First-principles data

compound & symmetry & system & method & remark & surface energy [J/m²] & experiment \\
\hline
RuCuGa2 & P4/mmm & (110) surface, 6.6 Å film & LDA (VWN) & doubtful: it includes the strain energy of another functional's geometry & 1.5 & - \\
CrAlF6 & R-3 & (11-20) surface, 7.4 Å film & SevenNet-0 (machine-learned potential) & - & 0.8 & - \\
double perovskite Ba$_2$YOsO$_6$(110) & - & 8.8 Å thick film & HSE06 & not the ground state; doubtful: it includes the strain energy of another functional's geometry & 1.5 & - \\
Zr$_3$CoGe$_2$(100) & Pnma & 10.6 Å thick film & HSE06 & doubtful: it includes the strain energy of another functional's geometry & 1.8 & - \\
HfCu$_2$Al(10$\bar{1}$0) & P6$_3$/mmc & 3.6 Å thick film & PBEsol & - & 2.4 & - \\
Ta$_2$Ru(110) & P4/mmm & 6.7 Å thick film & PET-OMAD-S (machine-learned potential) & - & 2.6 & - \\
CuHgInTe$_3$(010) & Cm & 8.9 Å thick film & PBEsol & - & 0.3 & - \\
SnHgS$_2$(110) & P$\bar{1}$ & 9.2 Å thick film & LDA & doubtful: it includes the strain energy of another functional's geometry & 0.4 & - \\
AgCuAl$_2$Se$_4$(100) & I$\bar{4}$2m & 5.6 Å thick film & r2SCAN & - & 0.9 & - \\
ceria (cerium dioxide) & - & (111)-oriented surface, 6.2 Å thick film & PBEsol+D3(BJ) & doubtful: it includes the strain energy of another functional's geometry & 1.2 & CeO2 (Fm-3m): mean surface energy = 0.86 J/m² (surface enthalpy, hydrated surface, averaged over facets, calorimetry on nanoparticles) \\
RaSb$_2$O$_6$(11$\bar{2}$0) & P$\bar{3}$1m & 8.0 Å thick film & r2SCAN & - & 1.1 & - \\
RhPt$_3$(11$\bar{2}$0) & R$\bar{3}$m & 12.4 Å thick film & PBEsol & - & 2.4 & - \\
Ta$_4$Mo(100) & I4/m & 18.2 Å thick film & PBEsol & - & 3.1 & - \\
ThCd2 & P6/mmm & (11-20) surface, 5.0 Å film & PBEsol & - & 1.1 & - \\
GaAl$_4$PAs$_4$(100) & Imm2 & 4.0 Å thick film & PBEsol & - & 0.7 & - \\
TiAl$_2$(10$\bar{1}$0) & P6$_3$/mmc & 4.4 Å thick film & r2SCAN+rVV10 & - & 1.8 & - \\
TaWMo$_2$P$_4$(11$\bar{2}$0) & P3m1 & 4.8 Å thick film & r2SCAN+SOC & doubtful: it includes the strain energy of another functional's geometry & 2.3 & - \\
Fe$_2$Co$_3$Ni$_4$(100) & C2/m & 10.0 Å thick film & MEAM (force field) & - & 2.2 & - \\
Cd5SSe4 & I-4 & (100) surface, 14.3 Å film & PBEsol & - & 0.6 & - \\
Pd$_7$In(100) & I4/mmm & 5.9 Å thick film & SG4 & doubtful: it includes the strain energy of another functional's geometry & 1.8 & - \\
NbAu$_2$(10$\bar{1}$0) & P6/mmm & 12.0 Å thick film & HSE06 & doubtful: it includes the strain energy of another functional's geometry & 2.2 & - \\
CoIn$_2$(101) & I4/mcm & 4.2 Å thick film & r2SCAN & doubtful: it includes the strain energy of another functional's geometry & 0.9 & - \\
ScAgGa(11$\bar{2}$0) & P6$_3$/mmc & 8.9 Å thick film & PBEsol & - & 1.5 & - \\
SrPdAgSi2 & I-4m2 & (100) surface, 6.5 Å film & r2SCAN+rVV10 & doubtful: it includes the strain energy of another functional's geometry & 1.3 & - \\
FeIr$_2$Pt(100) & I$\bar{4}$m2 & 3.8 Å thick film & HISS & doubtful: it includes the strain energy of another functional's geometry & 2.4 & - \\
Nb5IrRh4 & P4/mmm & (110) surface, 8.0 Å film & r2SCAN & - & 2.7 & - \\
CeNi2As2 & P4/nmm & (100) surface, 8.3 Å film & PBEsol & - & 1.2 & - \\
Ag$_2$CuInSe$_4$(100) & I$\bar{4}$2m & 14.2 Å thick film & r2SCAN & - & 0.3 & - \\
LaAuS$_2$(010) & C2/m & 4.6 Å thick film & PBEsol+D3(BJ) & doubtful: it includes the strain energy of another functional's geometry & 0.7 & - \\
Pt$_2$Cu$_3$(001) & P4$_2$/m & 7.6 Å thick film & r2SCAN & - & 1.9 & - \\
In$_2$Al$_2$AsSb$_3$(11$\bar{2}$0) & P3m1 & 8.8 Å thick film & PBEsol & - & 0.5 & - \\
BaIrNiCu(11$\bar{2}$0) & R3m & 6.3 Å thick film & HSE06 & doubtful: it includes the strain energy of another functional's geometry & 1.3 & - \\